compound & system & method & remark & mean length of the stretching bonds [Å] & Cartesian force constant between the bond's two atoms (along the bond) [eV/Å²] & share of the named motion in the band [%] \\
\hline
α-cristobalite SiO2(101) with 4.9 single silanols per nm² & band of the Si-O stretch of OH bonded to Si (mixed with the motion of the slab's own bonds; the lower in wavenumber of 2 such; 2 modes per cell) at the reacting site after the step O-H* + SiMe3(NEt2) → O-SiMe2(NEt2)* + CH4, 1.6 nm² cell & r2SCAN+rVV10 & the product may have lower forms & 1.629 & 26.2 & 66 \\